hybrid DFT (HSE06) run on RbSr3Cu12O16 (space group #12) finished: calculated density = 5.00 g cm⁻³
DFT (r2SCAN) run on Mn4SnSe8 (space group F-43m) finished: calculated density = 5.25 g cm⁻³, ΔE vs. competing phases = 51 meV per atom, cohesive energy (E_coh) = 3.45 eV per atom, N(EF) = 0.41 per eV per atom
r2SCAN+D4 run on SbTe2 (space group #12) finished: calculated density = 6.22 g cm⁻³, N(EF) = 0.321 per eV per atom
DFT (r2SCAN) run on Sc2Zr3H4S2 (space group #139) finished: calculated density = 4.68 g cm⁻³, ΔE vs. competing phases = 103 meV per atom, cohesive energy (E_coh) = 4.69 eV per atom, N(EF) = 0.54 per eV per atom
r2SCAN+rVV10 run on GdBi17Te17Se18S (space group #8) finished: calculated density = 7.02 g cm⁻³, ΔE vs. competing phases = 67 meV per atom, cohesive energy (E_coh) = 2.98 eV per atom
DFT (r2SCAN) run on Ba8Sr7Pd(O2)16 (space group #1) finished: calculated density = 5.12 g cm⁻³, cohesive energy (E_coh) = 4.51 eV per atom
r2SCAN+rVV10 run on Zr3Ru4Bi (space group P4/mmm) finished: calculated density = 10.60 g cm⁻³, ΔE vs. competing phases = 78 meV per atom, cohesive energy (E_coh) = 6.37 eV per atom, N(EF) = 0.42 per eV per atom
DFT (r2SCAN) run on L10-ordered MnGa finished: calculated density = 7.33 g cm⁻³, ΔE vs. competing phases = -50 meV per atom, cohesive energy (E_coh) = 3.27 eV per atom, N(EF) = 0.33 per eV per atom
r2SCAN+D3 run on NbAsO4 (space group #14) finished: calculated density = 4.81 g cm⁻³, ΔE vs. competing phases = 0 meV per atom
r2SCAN+rVV10 run on Ba4Zr3TiS12 (space group #14) finished: calculated density = 4.30 g cm⁻³, ΔE vs. competing phases = 18 meV per atom, cohesive energy (E_coh) = 5.52 eV per atom
DFT (r2SCAN) run on Zr32BC24N7 (space group #123) finished: calculated density = 6.67 g cm⁻³, ΔE vs. competing phases = 13 meV per atom, cohesive energy (E_coh) = 7.56 eV per atom, N(EF) = 0.17 per eV per atom
r2SCAN+rVV10 run on B1 thorium monoantimonide finished: calculated density = 9.18 g cm⁻³, cohesive energy (E_coh) = 5.66 eV per atom, N(EF) = 0.73 per eV per atom
DFT (r2SCAN) run on K2MgAu9 (space group #47) finished: calculated density = 12.07 g cm⁻³, ΔE vs. competing phases = 11 meV per atom, cohesive energy (E_coh) = 3.17 eV per atom, N(EF) = 0.20 per eV per atom
DFT (r2SCAN) run on NbRh4Ga3 (space group #11) finished: calculated density = 10.42 g cm⁻³, cohesive energy (E_coh) = 5.27 eV per atom, N(EF) = 0.311 per eV per atom
DFT (LDA) run on V4Pd2C3 (space group #12) finished: calculated density = 7.90 g cm⁻³, ΔE vs. competing phases = 30 meV per atom, N(EF) = 0.71 per eV per atom
DFT (r2SCAN) run on Ti3Sn2B4 (space group P-3m1) finished: calculated density = 6.16 g cm⁻³, ΔE vs. competing phases = 96 meV per atom, cohesive energy (E_coh) = 5.77 eV per atom, N(EF) = 0.26 per eV per atom